DFT results

ScMg3Al5C6 [P31m, no. 157] by r2SCANh → net moment 0.00 μB/atom